We ran WC on the (110) surface of Rb2Ni3S4 (Fmmm) (7.5 Å film) (remark: doubtful: it includes the strain energy of another functional's geometry) and found that its surface formation energy is 0.89 J/m^2. When LaRuSn3(100) surface (I4mm) (9.5-Å-thick slab) is calculated with DFT-PBEsol, the surface formation energy is 1.01 J/m^2.